monoclinic ZrO2, Ag dopant on a Zr site (Ag_Zr), charge 0, spin 1/2, about C1 symmetry, nucleus: Zr with 7 O at 2.08 to 2.18 Å, 2.08 Å from the atom with the most spin by PBEsol on HSE06 geometries (remark: a lower, rearranged state exists; the isotropic part is numerically unsure by about 3 MHz; the isotropic part lacks core polarization) → isotropic ⁹¹Zr HFCC 11.5 MHz
ordered Hf0.5Zr0.5O2 (space group No. 7), Ga-Ti pair (Ga_Hf–Ti_Hf), polar orthorhombic phase, Hf and Zr in alternate (001) planes, charge 0, spin 1/2, about C1 symmetry, nucleus: Zr with 7 O at 2.03 to 2.25 Å, 2.18 Å from the atom with the most spin by HSE06 (remark: hardly checked against measurements for such a metal; a lower, rearranged state exists; the isotropic part is numerically unsure by about 3 MHz; the isotropic part lacks core polarization) → isotropic ⁹¹Zr HFCC 5.61 MHz